r2SCAN+rVV10 predicts that the reaction MoOF4 → MoOF3* + F* at a full inhibitor layer of acetylacetone (enol) (bound by Hacac → C5H7O2* + ½ H2; 2.7 per nm²) on clean W(110) (1.48 nm² periodic slab model) (remark: not checked against measurements; other bonds change too) has a TS energy relative to separated reactants of -1.49 eV, an inhibitor-induced shift in transition-state energy (inhibited minus uninhibited surface, each at its best site) of 2.58 eV and an E(adsorbed products) − E(separated reactants) of -2.54 eV. HSE06-D3(BJ)//r2SCAN+rVV10 predicts that the reaction O-[C3H9Si]* + Hf(NMe2)4 → O-Hf(NMe2)3* + [C3H9Si]NMe2 (Hf(NMe2)4 = tetrakis(dimethylamido)hafnium) at a full inhibitor layer of (dimethylamino)trimethylsilane (bound by SiMe3(NMe2) + H* → SiC3H9* + C2H7N; 2.0 per nm²), less one molecule per cell, on β-Si3N4(0001) with 6.0 OH and 6.0 NH per nm² (1.50 nm² cell) (remark: not checked against measurements; an unconfirmed saddle; the slab has a lower form) has a TS energy relative to separated reactants of 1.26 eV and a transition-state energy relative to the adsorbed state of 2.62 eV. HSE06-D3(BJ)//r2SCAN+rVV10 gives the reaction O-H* + CoCp2 → O-Co(C5H5)* + CpH (CoCp2 = bis(cyclopentadienyl)cobalt) at a full inhibitor layer of bis(dimethylamino)dimethylsilane (bound by SiMe2(NMe2)2 + H* → SiC4H12N* + C2H7N; 0.7 per nm²) on methylated amorphous SiO2 (a model of SiOCH), with 2.8 Si-CH3 and 1.4 OH per nm² (1.45 nm² cell) (remark: not checked against measurements; from a constrained structure, not a true saddle; one patch of a glass that a learned potential made; the slab may have a lower form) a TS energy relative to separated reactants of 1.13 eV, a transition-state energy relative to the adsorbed state of 1.81 eV and an inhibitor-induced shift in transition-state energy (inhibited minus uninhibited surface, each at its best site) of 0.77 eV. r2SCAN+rVV10 gives the reaction [C2H5O]* + HfI4 → I* + [C2H5O]HfI3 at a full inhibitor layer of ethanol (bound by EtOH + OH* → C2H5O* + H2O; 5.9 per nm²), less one molecule per cell, on a-HfO2 with an OH site density of 6.7 sites/nm² (1.19 nm² periodic slab model) (remark: not checked against measurements; a lower path may exist; from a constrained structure, not a true saddle; one patch of a glass that a learned potential made; the top may be a constrained point on the way into the layer) a TS energy relative to separated reactants of -0.01 eV. r2SCAN+rVV10 gives the reaction [I]* + Hf(NMe2)4 → NMe2* + [I]Hf(NMe2)3* (Hf(NMe2)4 = tetrakis(dimethylamido)hafnium) at a full inhibitor layer of iodoethane (bound by EtI → C2H4* + I* + ½ H2; 2.5 per nm²), less one molecule per cell, on clean Ru(0001) (1.57 nm² periodic slab model) (remark: not checked against measurements) a TS energy relative to separated reactants of -0.58 eV, a transition-state energy relative to the adsorbed state of 0.70 eV, an E(adsorbed products) − E(separated reactants) of -0.99 eV and a ΔE_rxn (separated reactants → separated products) of 0.93 eV. rev-vdW-DF2//r2SCAN+rVV10 predicts that the reaction [C2H2N3]* + Mo(CO)6 → [C2H2N3]Mo(CO)5* + CO at a full inhibitor layer of 1,2,4-triazole (bound by triazole + OH* → C2H2N3* + H2O; 2.7 per nm²), less one molecule per cell, on a-Al2O3 with an OH site density of 7.2 sites/nm² (1.11 nm² periodic slab model) (remark: not checked against measurements; an unconfirmed saddle; one patch of a glass that a learned potential made; the slab has a lower form) has a TS energy relative to separated reactants of 0.91 eV and a transition-state energy relative to the adsorbed state of 1.38 eV.